Simulation summary

When Au₂Rb₆O in #14 is calculated with r2SCAN, the electrons outside the atoms per formula unit is 0.13.
We ran HSE06 on Sn₂MgK₂S₆ in #12 and found that its computed band gap is 2.72 eV.